Simulation summary

## GaIn$_{3}$Se$_{3}$S (space group P3m1, trigonal), (0001) in-plane biaxial strain of +1.6%
LDA results
minimum optical phonon frequency ω$_{min}$ at the Γ point (imaginary modes negative): 20.74 cm⁻¹

## MoSSe (space group P6$_{3}$mc, hexagonal), uniaxial [1$\bar{1}$00] strain of +1.6%, laterally clamped
PBE+D3(BJ) results
minimum optical phonon frequency ω$_{min}$ at the Γ point (imaginary modes negative): 31.37 cm⁻¹

## ZnHgSeTe (space group R3m, rhombohedral), uniaxially strained by +2% along [11$\bar{2}$0]
Stillinger-Weber (force field) results
minimum optical phonon frequency ω$_{min}$ at the Γ point (imaginary modes negative): 56.01 cm⁻¹

## 1T-RhTe$_{2}$ (space group P$\bar{3}$m1, trigonal)
PBE+D3(BJ) results
minimum optical phonon frequency ω$_{min}$ at the Γ point (imaginary modes negative): 116.3 cm⁻¹

## TiSnS3Se (space group P3m1), +2.4% biaxial strain in the (0001) plane
MACE-MPA-0+D3(BJ) (machine-learned potential) results
minimum optical phonon frequency ω$_{min}$ at the Γ point (imaginary modes negative): 28.25 cm⁻¹

## stishovite (SiO$_{2}$) (space group P4$_{2}$/mnm, tetragonal), uniaxially strained by +1.2% along [110]
PBE results
minimum optical phonon frequency ω$_{min}$ at the Γ point (imaginary modes negative): 224.8 cm⁻¹
relative permittivity ε$_{r}$ (electronic contribution, averaged over directions): 3.476
experiment: unstrained SiO2 (phase not stated): electronic permittivity = 2.3 (from n squared)

## GaInS$_{2}$ (space group P$\bar{6}$m2, hexagonal)
r²SCAN+rVV10 results
minimum optical phonon frequency ω$_{min}$ at the Γ point (imaginary modes negative): 21.75 cm⁻¹

## Al$_{2}$Mn$_{3}$La$_{3}$C$_{2}$ (space group P$\bar{4}$m2, tetragonal)
MACE-MPA-0 (machine-learned potential) results
remark: doubtful: it relaxed to a cell whose proportions differ from the given one's by over 8%
minimum optical phonon frequency ω$_{min}$ at the Γ point (imaginary modes negative): -146.9 cm⁻¹